{"compound": "palladium platinum germanide PdPtGe", "space_group": "P1", "system": "substitutional Bi impurity at the Ge site (Bi(Ge)) (site 1 of 3), on 1 of 9 sublattice sites", "method": "GGA-PBEsol", "near-Fermi-level density of states (DOS, window half-width ≈ 0.4 eV) [states/eV per atom]": 0.209}
{"compound": "Na2Mn2PAs", "space_group": "P4mm", "system": "substitutional Sb impurity at the P site (Sb(P)), on 1 of 4 sublattice sites", "method": "DFT-LDA", "near-Fermi-level density of states (DOS, window half-width ≈ 0.4 eV) [states/eV per atom]": 0.603, "spin polarization P close to the Fermi level [%]": -15.86, "net spin magnetisation per cell [Bohr magnetons]": 14.85, "maximum local spin moment [Bohr magnetons]": 2.094}
{"compound": "hcp elemental magnesium", "system": "Ag at a substitutional site (Ag(Mg)), on 1 of 36 sublattice sites", "method": "DFT-LDA", "near-Fermi-level density of states (DOS, window half-width ≈ 0.4 eV) [states/eV per atom]": 0.386}
{"compound": "CaC2-type lanthanum carbide", "system": "substitutional B impurity at the C site (B(C)), on 1 of 16 sublattice sites", "method": "rVV10", "near-Fermi-level density of states (DOS, window half-width ≈ 0.4 eV) [states/eV per atom]": 0.333}
{"compound": "VMoS2Se2", "space_group": "P-6m2", "system": "Sc substituting for Mo, under +2.4% of biaxial strain in the (0001) plane (on the ordered crystal's own axes), 1 in 4", "method": "PBE+D3(BJ)", "near-Fermi-level density of states (DOS, window half-width ≈ 0.4 eV) [states/eV per atom]": 0.476, "spin polarization P close to the Fermi level [%]": -6.59, "net spin magnetisation per cell [Bohr magnetons]": 3.88, "maximum local spin moment [Bohr magnetons]": 0.864}
{"compound": "Pt2S2SeTe", "space_group": "Pm", "system": "neutral Te self-interstitial (Te(i)), supercell of 24 atoms", "method": "PBE+D3(BJ)", "remark": "doubtful: the k-mesh, or the interpolation on it, may be too coarse", "near-Fermi-level density of states (DOS, window half-width ≈ 0.4 eV) [states/eV per atom]": 0.319}
{"compound": "Nb3Mo3C5N", "space_group": "P31m", "method": "r²SCAN", "near-Fermi-level density of states (DOS, window half-width ≈ 0.4 eV) [states/eV per atom]": 0.459}
{"compound": "TaNb3CN3", "space_group": "Pmm2", "system": "substitutional O impurity at the N site (O(N)) (next to 2 Nb and 4 Ta), dopant: O, 16.7%", "method": "GGA-PBEsol", "near-Fermi-level density of states (DOS, window half-width ≈ 0.4 eV) [states/eV per atom]": 0.248}
{"compound": "Ca6Cu3Al19Sn2 intermetallic", "space_group": "P1", "system": "closely spaced impurity pair", "method": "r²SCAN", "near-Fermi-level density of states (DOS, window half-width ≈ 0.4 eV) [states/eV per atom]": 0.250}
{"compound": "WRe2 intermetallic", "space_group": "P-3m1", "system": "neutral W vacancy (V(W)), supercell of 24 atoms", "method": "GGA-PBEsol", "near-Fermi-level density of states (DOS, window half-width ≈ 0.4 eV) [states/eV per atom]": 0.883}
{"compound": "Cu3Sn intermetallic", "space_group": "P63/mmc", "system": "substitutional Zn impurity at the Sn site (Zn(Sn)), on 1 of 6 sublattice sites", "method": "DFT-LDA", "near-Fermi-level density of states (DOS, window half-width ≈ 0.4 eV) [states/eV per atom]": 0.277}
{"compound": "GaAl3N3P", "space_group": "P3m1", "method": "MS2", "near-Fermi-level density of states (DOS, window half-width ≈ 0.4 eV) [states/eV per atom]": 0.055}
{"compound": "SrPdPt intermetallic", "space_group": "Imma", "method": "r2SCAN+rVV10", "near-Fermi-level density of states (DOS, window half-width ≈ 0.4 eV) [states/eV per atom]": 0.477}
{"compound": "zirconium titanium platinum silicide Zr2TiPtSi4", "space_group": "Pm", "method": "GGA-PBE", "remark": "doubtful: the average over energy may be far from the value at the Fermi level itself, and can even change the other way", "near-Fermi-level density of states (DOS, window half-width ≈ 0.4 eV) [states/eV per atom]": 0.530}
{"compound": "NbMoS2Se2", "space_group": "P3m1", "system": "neutral S vacancy (V(S)) (next to 3 Mo), supercell of 24 atoms", "method": "PBE+D3(BJ)", "near-Fermi-level density of states (DOS, window half-width ≈ 0.4 eV) [states/eV per atom]": 0.475}
{"compound": "Ge5C3", "space_group": "Pmm2", "method": "GGA-PBEsol", "near-Fermi-level density of states (DOS, window half-width ≈ 0.4 eV) [states/eV per atom]": 0.112}
{"compound": "rock-salt ZrN", "space_group": "Fm-3m", "method": "GGA-PBE", "near-Fermi-level density of states (DOS, window half-width ≈ 0.4 eV) [states/eV per atom]": 0.336}
{"compound": "TiTa3Mo4 intermetallic", "space_group": "Cmm2", "system": "substitutional Hf impurity at the Mo site (Hf(Mo)) (site 4 of 4), dopant: Hf, 25%", "method": "DFT-LDA", "near-Fermi-level density of states (DOS, window half-width ≈ 0.4 eV) [states/eV per atom]": 1.057}
{"compound": "Ti2PdZn intermetallic", "space_group": "P4/mmm", "system": "substitutional Co impurity at the Pd site (Co(Pd)), -1% (001) epitaxial strain, dopant fraction 1/8", "method": "GGA-PBEsol", "near-Fermi-level density of states (DOS, window half-width ≈ 0.4 eV) [states/eV per atom]": 1.052}
{"compound": "YAg2Au2In intermetallic", "space_group": "Imm2", "method": "GGA-PBE", "near-Fermi-level density of states (DOS, window half-width ≈ 0.4 eV) [states/eV per atom]": 0.168}
{"compound": "TaMoS2Te2", "space_group": "P-6m2", "system": "neutral Te vacancy, 24-atom cell", "method": "rev-vdW-DF2", "near-Fermi-level density of states (DOS, window half-width ≈ 0.4 eV) [states/eV per atom]": 0.366}
{"compound": "cubic perovskite barium ruthenium trioxide", "system": "substitutional Na impurity at the Ba site (Na(Ba)), on 1 of 7 sublattice sites", "method": "GGA-PBEsol", "near-Fermi-level density of states (DOS, window half-width ≈ 0.4 eV) [states/eV per atom]": 0.657, "spin polarization P close to the Fermi level [%]": 5.91, "net spin magnetisation per cell [Bohr magnetons]": 9.658, "maximum local spin moment [Bohr magnetons]": 0.712}
{"compound": "bcc wolfram", "system": "Mo at a substitutional site (Mo(W)), dopant: Mo, 12.5%", "method": "GGA-PBE", "near-Fermi-level density of states (DOS, window half-width ≈ 0.4 eV) [states/eV per atom]": 0.508}
{"compound": "Ge3Si3C2", "space_group": "P3m1", "system": "substitutional Ga impurity at the Si site (Ga(Si)) (site 2 of 3), on 1 of 12 sublattice sites", "method": "GGA-PBEsol", "near-Fermi-level density of states (DOS, window half-width ≈ 0.4 eV) [states/eV per atom]": 0.207}
{"compound": "Pb3SiC2", "system": "neutral Si vacancy (V(Si)) in a sheet, supercell of 24 atoms", "method": "GGA-PBEsol", "near-Fermi-level density of states (DOS, window half-width ≈ 0.4 eV) [states/eV per atom]": 0.364}
{"compound": "niobium vanadium oxide NbVO4", "space_group": "I41md", "system": "neutral Nb vacancy (Vac(Nb)), supercell of 36 atoms", "method": "r²SCAN", "near-Fermi-level density of states (DOS, window half-width ≈ 0.4 eV) [states/eV per atom]": 0.170, "spin polarization P close to the Fermi level [%]": 99.13, "net spin magnetisation per cell [Bohr magnetons]": 7, "maximum local spin moment [Bohr magnetons]": 1.311}
{"compound": "hafnium zirconium titanium hydride Hf2ZrTi3H6", "space_group": "Pm", "method": "GGA-PBE", "near-Fermi-level density of states (DOS, window half-width ≈ 0.4 eV) [states/eV per atom]": 0.596, "ΔH_mix relative to ZrTiH2 (Pm) and HfTiH2 (Pm) [meV per atom]": 1.725}
{"compound": "FeCoNi2B4", "space_group": "Pm", "system": "neutral Fe-on-Ni antisite (site 2 of 2), 32-atom cell", "method": "GGA-PBE", "remark": "doubtful: the average over energy may be far from the value at the Fermi level itself, and can even change the other way", "near-Fermi-level density of states (DOS, window half-width ≈ 0.4 eV) [states/eV per atom]": 0.391}
{"compound": "Ta3Al5", "space_group": "Pmmm", "method": "GGA-PBEsol", "near-Fermi-level density of states (DOS, window half-width ≈ 0.4 eV) [states/eV per atom]": 0.497}
{"compound": "hexagonal close-packed titanium", "method": "r2SCAN+rVV10", "near-Fermi-level density of states (DOS, window half-width ≈ 0.4 eV) [states/eV per atom]": 1.070}
{"compound": "Zr2As3P", "space_group": "Pm", "system": "neutral As vacancy (site 5 of 6), 24-atom cell", "method": "r²SCAN", "near-Fermi-level density of states (DOS, window half-width ≈ 0.4 eV) [states/eV per atom]": 0.285}
{"compound": "NbSSe", "space_group": "R3m", "system": "P substituting for S, 8.33% P", "method": "PBE+D3(BJ)", "near-Fermi-level density of states (DOS, window half-width ≈ 0.4 eV) [states/eV per atom]": 0.566}